Compound; Space group; System; Theory; Remark; Result; experimental value
InGeP; No. 156; -0.75% biaxial strain in the (0001) plane; HSE06 hybrid DFT; -; "a-axis lattice constant 4.081 Å; c 10.19 Å; ρ_calc 4.936 g/cm3; mean nearest-neighbour (NN) spacing 2.462 Å; min. In–1NN distance 2.524 Å; maximum distance from In to its first-shell neighbors 2.655 Å"; -
FeMnPt₃Ni; No. 99; -; DFT (PBEsol); not the ground state; "a-axis lattice constant 2.710 Å; c 10.93 Å; ρ_calc 15.61 g/cm3; mean nearest-neighbour (NN) spacing 2.634 Å; min. Fe–1NN distance 2.631 Å; maximum distance from Fe to its first-shell neighbors 2.710 Å"; -
ZrCo5; F-43m; -2.4% uniaxial strain along [111]; DFT (PBEsol); -; "a-axis lattice constant 6.601 Å; ρ_calc 8.919 g/cm3; mean nearest-neighbour (NN) spacing 2.429 Å; min. Zr–1NN distance 2.714 Å; maximum distance from Zr to its first-shell neighbors 2.872 Å; mean transverse strain ε_trans 0.775 %"; -
ordered Cd₀.₇₅Hg₀.₂₅Te; No. 221; -; r2SCAN meta-GGA; -; "a-axis lattice constant 6.086 Å; ρ_calc 7.721 g/cm3; mean nearest-neighbour (NN) spacing 3.043 Å"; -
CuAuLi₈; No. 88; +0.5% biaxial strain in the (001) plane; r2SCAN meta-GGA; -; "a-axis lattice constant 8.845 Å; c 8.199 Å; ρ_calc 3.273 g/cm3; mean nearest-neighbour (NN) spacing 2.729 Å; min. Au–1NN distance 2.780 Å; maximum distance from Au to its first-shell neighbors 2.809 Å"; -
Fe₃PtNi₄; No. 12; -3% biaxial strain in the (010) plane; DFT (PBEsol); -; "a-axis lattice constant 7.767 Å; unit-cell parameter b 3.692 Å; c 6.943 Å; ρ_calc 11.14 g/cm3; mean nearest-neighbour (NN) spacing 2.401 Å; min. Fe–1NN distance 2.382 Å"; -
SrSn₂Te₃; No. 164; -; HSE06 hybrid DFT; -; "a-axis lattice constant 4.582 Å; c 11.30 Å; ρ_calc 5.720 g/cm3; mean nearest-neighbour (NN) spacing 3.228 Å"; -
SrSiVBiO₈; No. 143; -; DFT (PBEsol); -; "a-axis lattice constant 5.121 Å; c 6.968 Å; ρ_calc 5.284 g/cm3; mean nearest-neighbour (NN) spacing 1.852 Å"; -
AlB2-type TaB₂; No. 191; +1.2% uniaxial strain along [11-20]; r2SCAN meta-GGA; -; "a-axis lattice constant 3.100 Å; c 3.295 Å; ρ_calc 12.19 g/cm3; mean nearest-neighbour (NN) spacing 1.997 Å; min. Ta–1NN distance 2.429 Å; maximum distance from Ta to its first-shell neighbors 2.440 Å"; "unstrained TaB2 (AlB2 type, P6/mmm): a = 3.098, c = 3.227 Å; unstrained TaB2 (hexagonal, P6/mmm): density 12.54 g/cm³ (theoretical density)"
ordered Hg₀.₃₇₅Zn₀.₆₂₅S₀.₇₅Se₀.₂₅; No. 156; +0.8% biaxial strain in the (0001) plane; r2SCAN meta-GGA; -; "a-axis lattice constant 3.991 Å; c 26.48 Å; ρ_calc 5.814 g/cm3; mean nearest-neighbour (NN) spacing 2.409 Å; min. Se–1NN distance 2.439 Å; maximum distance from Se to its first-shell neighbors 2.624 Å"; -
ordered Ta₂In₀.₅Ga₀.₅; No. 12; -1% biaxial strain in the (001) plane; r2SCAN meta-GGA; -; "a-axis lattice constant 9.567 Å; unit-cell parameter b 3.381 Å; c 7.123 Å; ρ_calc 14.04 g/cm3; mean nearest-neighbour (NN) spacing 2.824 Å; min. In–1NN distance 2.922 Å"; -
ordered Zr₀.₅Ti₀.₅Ir₂Cu; No. 123; at 2 GPa; r2SCAN meta-GGA; -; "a-axis lattice constant 3.958 Å; c 14.61 Å; ρ_calc 15.02 g/cm3; mean nearest-neighbour (NN) spacing 2.673 Å; min. Cu–1NN distance 2.637 Å; maximum distance from Cu to its first-shell neighbors 2.799 Å"; -
Nb₃Ir; No. 223; +1.2% biaxial strain in the (111) plane; r2SCAN meta-GGA; -; "a-axis lattice constant 5.168 Å; ρ_calc 11.34 g/cm3; mean nearest-neighbour (NN) spacing 2.655 Å; min. Nb–1NN distance 2.584 Å; maximum distance from Nb to its first-shell neighbors 3.182 Å; perpendicular strain ε⊥ along the (111) normal -1.189 %"; "unstrained Nb3Ir (A15, Pm-3n): a = 5.131 Å (298 K); unstrained Nb3Ir (Pm-3n): density 11.52 g/cm³"
ordered Hf₀.₇₅Zr₀.₂₅S₂; No. 166; +3.6% uniaxial strain along [1-100]; HSE06+D3; -; "a-axis lattice constant 7.446 Å; c 18.27 Å; ρ_calc 5.124 g/cm3; mean nearest-neighbour (NN) spacing 2.536 Å; min. S–1NN distance 2.533 Å; maximum distance from S to its first-shell neighbors 2.590 Å"; -
Sr₂AuSb; No. 225; -; r2SCAN meta-GGA; -; "a-axis lattice constant 7.890 Å; ρ_calc 6.681 g/cm3; mean nearest-neighbour (NN) spacing 3.416 Å"; -
YAg₂Ga₂; No. 139; at 10 GPa; r2SCAN meta-GGA; -; "a-axis lattice constant 4.126 Å; c 10.50 Å; ρ_calc 8.248 g/cm3; mean nearest-neighbour (NN) spacing 2.566 Å; min. Ag–1NN distance 2.533 Å; maximum distance from Ag to its first-shell neighbors 2.533 Å"; -